Q: What does transition-state theory on HSE06-D3(BJ)//r2SCAN+rVV10 give for the etch step (*O)3Si(CH3) + HCl(g) → (*O)3SiCl + CH4(g) (HCl replacing CH3) on hydroxylated (101) face of α-cristobalite (SiO2) bearing 4.9 Q³ silanols per nm² (lateral cell size: 1.63 nm²) (remark: r2SCAN+rVV10 missed its lab check on barriers)?
A: The log10 of the rate constant of crossing the barrier in s⁻¹ (from the adsorbed state, 25 °C) is -23.7, the log10 of the rate constant of crossing the barrier in s⁻¹ (from the adsorbed state, 250 °C) is -8.2 and the log10 of the rate constant of crossing the barrier in s⁻¹ (from the adsorbed state, 600 °C) is 0.1.